Computed values

DFT (LDA) run on Zr7TiN8 [P4/mmm], neutral H interstitial, 32-atom cell, from the pure elements (remark: doubtful: it includes the strain energy of another functional's geometry) finished: formation energy E_f = 1.11 eV
DFT-r2SCAN run on orthorhombic CsMg2Zn2As3 [Pmmm, no. 47], neutral Mg-site vacancy (VMg), 32-atom cell, from the pure elements finished: formation energy E_f = 3.00 eV
r²SCAN+rVV10 run on tetragonal LaAgOSe [P4/nmm, no. 129], neutral H at an interstitial site (H_i), 32-atom cell, from the pure elements finished: formation energy E_f = 2.25 eV
DFT-PBEsol run on BaOs4Sb12 [Im-3], neutral Sb vacancy, 34-atom cell, from the pure elements finished: formation energy E_f = 2.97 eV
BEEF-vdW run on trigonal Sr3Ti2AlO9 [P-3m1, no. 164], neutral Ti-site vacancy (VTi), 45-atom cell, from the pure elements (remark: doubtful: it includes the strain energy of another functional's geometry) finished: formation energy E_f = 15.18 eV
DFT-r2SCAN run on cubic TiPdCuIn [F-43m, no. 216], neutral Ti on the Cu site (TiCu), 32-atom cell, from the pure elements finished: formation energy E_f = 0.24 eV
DFT-HSE06 run on monoclinic Al2B4PAs5 [Cm, no. 8], neutral Al-site vacancy (VAl) (next to 2 As and 2 P), 36-atom cell, from the pure elements (remark: doubtful: it includes the strain energy of another functional's geometry) finished: formation energy E_f = 1.84 eV
DFT-r2SCAN run on orthorhombic Sr4HfCoO8 [Cmmm, no. 65], neutral O self-interstitial (O_i), 28-atom cell, from the pure elements (remark: doubtful) finished: formation energy E_f = 0.41 eV
DFT-r2SCAN run on monoclinic B7P4AsSb2 [Cm, no. 8], neutral B-site vacancy (VB) (site 3 of 7), 42-atom cell, from the pure elements finished: formation energy E_f = 2.31 eV
r²SCAN+rVV10 run on tetragonal GeSi2 [I41/amd, no. 141], neutral H at an interstitial site (H_i), 30-atom cell, Ge-rich (remark: doubtful: it includes the strain energy of another functional's geometry) finished: formation energy E_f = 1.67 eV
DFT-r2SCAN run on monoclinic Pb7S5SeTe [Cm, no. 8], neutral Se on the S site (SeS) (site 3 of 5), 42-atom cell, from the pure elements finished: formation energy E_f = 0.03 eV
DFT-PBEsol run on tetragonal CaCu2Zn2 [I4/mmm, no. 139], neutral Zn-site vacancy (VZn) (5-fold site), 30-atom cell, from the pure elements finished: formation energy E_f = 0.81 eV